DFT results

Q: What does r2SCAN+rVV10 give for V2O5 in P21/c?
A: The mean net atomic charge of V from Bader analysis is 2.32 e and the mean net atomic charge of O from Bader analysis is -0.93 e.

Task: estimate the r²SCAN result for Ba2GaSi in Amm2.
Answer: principal component of the electric field gradient at the gallium site 3.67 ×10²¹ V/m², (Vxx − Vyy)/Vzz at the Ga site 0.60, Ga NQCC (absolute value) 15.2 MHz, highest-frequency Ga NQR line 8.02 MHz, principal component of the electric field gradient at the silicon site -1.77 ×10²¹ V/m² and (Vxx − Vyy)/Vzz at the Si site 0.92

Task: estimate the r²SCAN result for CoPdSe4 in P21/c, no. 14.
Answer: volume 18.8 Å³/atom

Task: estimate the r²SCAN result for Sr2SiO4 in P21/m, no. 11.
Answer: bulk/shear modulus ratio 2.40, longitudinal wave velocity 4.95 km s⁻¹, transverse wave speed cT 2.56 km s⁻¹, mean sound speed 2.87 km s⁻¹, Debye temp. 348 K and theoretical minimum κL 0.93 W/m·K

Task: estimate the r2SCAN+rVV10 result for CsSbBr6 in C2/m, no. 12.
Answer: ΔE_hull 39 meV per atom, E_coh per atom 2.46 eV/atom, theoretical density 4.10 g/cc and DFT+SOC formation energy -0.898 eV/atom

Task: estimate the r²SCAN result for monoclinic Mg4Zn7.
Answer: average QTAIM atomic volume of Mg 6.9 Å3 and average QTAIM atomic volume of Zn 21.3 Å3

Q: What does r²SCAN give for TiIr6Zn5 in Immm, no. 71?
A: The volume is 13.7 Å³/atom.

Task: estimate the r²SCAN result for CaCuSi in P-6m2, no. 187.
Answer: mean net atomic charge of Ca from Bader analysis 1.42 e, mean net atomic charge of Cu from Bader analysis -0.66 e and mean net atomic charge of Si from Bader analysis -0.76 e

Q: What does r²SCAN give for TiPd12Sb3 in P4/mmm, no. 123?
A: The average QTAIM atomic volume of Ti is 9.7 Å3, the average QTAIM atomic volume of Pd is 16.0 Å3 and the average QTAIM atomic volume of Sb is 17.4 Å3.

Task: estimate the r2SCAN+U result for SrMoAsO6 in P312, no. 149.
Answer: ΔE_hull 72 meV per atom and theoretical density 4.88 g/cc

Task: estimate the r2SCAN shifted to the HSE06 gap result for Pb2TiO(AsO4)2 in P21/c.
Answer: threshold energy for direct absorption of 1 per micrometer 4.06 eV, calculated offset of the absorption onset above the band gap 0.15 eV, threshold energy for direct absorption of 10 per micrometer 4.57 eV, α_dir(589 nm) 0.00 per μm and theoretical maximum power conversion efficiency of a 0.5 μm thick solar cell from direct absorption 0.0 %

Q: What does r2SCAN+U give for CoMnCrO4 in Imma, no. 74?
A: The hole effective mass along the a axis is 6.9 m_e, the mh* (∥ c) is 14 m_e and the hole mass along the b-axis is 14 m_e.

Task: estimate the HSE result for Na4Pd(PO4)2 in C2/m, no. 12.
Answer: calculated band-gap energy 4.15 eV

Q: What does r²SCAN give for Ti4Mo in I4/m?
A: The d ln μ/d ln V of the magnetic moment μ is 5.22 and the incompressibility K is 120 GPa.

Q: What does r2SCAN+rVV10 give for Ni2MnTe3 in P21/m, no. 11?
A: The G-modulus is 16.7 GPa, the Young's modulus is 42.6 GPa, the Poisson's coefficient ν is 0.27, the theoretical density is 6.98 g/cc, the incompressibility K is 29.9 GPa and the elastic anisotropy (universal index) is 0.79.

Q: What does r²SCAN give for Hf4GeSiC2 in P-6m2, no. 187?
A: The principal component of the electric field gradient at the germanium site is -20.1 ×10²¹ V/m², the (Vxx − Vyy)/Vzz at the Ge site is 0.00, the Ge NQCC (absolute value) is 95.3 MHz, the highest-frequency Ge NQR line is 15.9 MHz, the principal component of the electric field gradient at the silicon site is -8.06 ×10²¹ V/m² and the (Vxx − Vyy)/Vzz at the Si site is 0.00.

Task: estimate the r²SCAN result for Ba2RhAg in P21/m, no. 11.
Answer: worst-axis resistivity scaling figure of merit ρ0 × λ 107 ×10⁻¹⁶ Ω m²

Q: What does r²SCAN give for Ba2Zn2Si in C2/m?
A: The elastic stiffness constant C11 is 59.8 GPa, the elastic stiffness constant C12 is 15.9 GPa, the elastic stiffness constant C13 is 20.6 GPa, the elastic stiffness constant C22 is 69.3 GPa, the elastic stiffness constant C23 is 15.7 GPa and the elastic stiffness constant C33 is 49.0 GPa.

Q: What does r²SCAN give for HgCrNpO6 in C2/c?
A: The Cr–O nearest-neighbor distance is 1.84 Å, the Np–O nearest-neighbor distance is 1.98 Å and the Hg–O nearest-neighbor distance is 2.07 Å.

Q: What does r2SCAN shifted to the HSE06 gap give for CuAuGa2S4 in I-4, no. 82?
A: The calculated offset of the absorption onset above the band gap is 0.12 eV, the threshold energy for direct absorption of 10 per micrometer is 2.97 eV, the α_dir(589 nm) is 4.3 per μm and the theoretical maximum power conversion efficiency of a 0.5 μm thick solar cell from direct absorption is 26.8 %.

Task: estimate the r²SCAN result for Cs2TlZn2F7 in I4/mmm, no. 139.
Answer: electron effective mass 0.59 m_e

Q: What does r²SCAN give for Fe3PtSb8 in P2/m, no. 10?
A: The ΔHf is -0.07 eV/atom.

Task: estimate the r²SCAN result for Ti5In2Al in I4/mmm.
Answer: magnetic moment 0.00 μB per atom

Task: estimate the r²SCAN result for CoRh2Ga8 in C2/m, no. 12.
Answer: volume 15.1 Å³/atom